At the DFT (r2SCAN) level, O8Ti3Zn2 (031) [P21/c] shows a surface energy γ of 0.85 J/m2.
At the DFT (r2SCAN) level, CuO4Sc2 [P21/c] shows a decomposition energy (negative if stable) of 89 meV per atom and an E_coh of 6.22 eV per atom.
According to r²SCAN+rVV10, AgK5O2S (201) [P4/mmm] (remark: may be polar) has a surface energy γ of 0.40 J/m2.
According to DFT (r2SCAN), LaN2Sc [P4/nmm] has a volume of 15.6 A^3/atom.
At the DFT (r2SCAN) level, Hg2S4Se [C2] shows a theoretical bandgap of 1.69 eV.
At the DFT (r2SCAN) level, HfN4Zr2 [I-42d] shows a magnetic moment of 0.00 μ_B/atom.
According to DFT (r2SCAN), Ra2MoO4 [Pnma] has a maximum atomic magnetic moment μ_max of 0.75 Bohr magnetons, a volume magnetization μ0M of 0.00 T and a ferromagnetic stabilization energy relative to the lowest competing magnetic order of -13 meV per magnetic atom.
According to r²SCAN+rVV10, Ca3IrO5 [P-1] has a formation enthalpy of -2.48 eV per atom.
At the r²SCAN+U level, O5Sc2Ti [C2/m] shows a ρ_calc of 3.68 g/cm^3.
At the DFT (r2SCAN) level, Co2CuInMnSi [P3m1] shows a volume of 13.3 A^3/atom.
At the DFT (r2SCAN) level, Cu3W [P-1] shows a formation enthalpy of 0.07 eV per atom.
According to r²SCAN+rVV10, HfRu2Te6 [Pnnm] has a volume of 25.6 A^3/atom.